DFT results

| Compound | Symmetry | Theory | DOS at E$_F$ [per eV per atom] |
|---|---|---|---|
| CaLaPtCu | F-43m | DFT-r2SCAN | 0.64 |
| ZrTiNb3 | Cmcm | DFT-r2SCAN | 1.61 |
| Cu$_3$Si$_2$ | R$\bar{3}$m | DFT-r2SCAN | 0.26 |
| La2Au3As3 | P63/mcm | r²SCAN+rVV10 | 0.053 |
| Lu$_5$Co$_4$Ge$_{10}$ | P4/mbm | DFT-r2SCAN | 0.43 |
| Hf$_4$PdN$_2$ | Cmcm | DFT-r2SCAN | 0.45 |
| Tl$_3$CdNp$_2$O$_9$ | P$\bar{3}$m1 | r²SCAN+U | 0.35 |
| AmCu2 | P6/mmm | DFT-r2SCAN | 0.60 |